Simulation summary

BH2 on (CH3)3CN-precovered Mo(110) (2.9 (CH3)3CN/nm²), periodic surface cell of 1.75 square nanometres by optB88-vdW//rev-vdW-DF2 (remark: the same calculation in rev-vdW-DF2 missed its lab check on clean surfaces; the clean surface's cell may differ in width) → ΔE_ads relative to the clean surface (positive = weaker adsorption) 0.10 eV
atomic H adsorbed on Ru(0001) precovered with 1.3 C6H6 per nm², 1.59 nm² cell by RPBE//rev-vdW-DF2 (remark: the same calculation in rev-vdW-DF2 missed its lab check on clean surfaces; the clean surface's cell may differ in width) → ΔE_ads relative to the clean surface (positive = weaker adsorption) 0.04 eV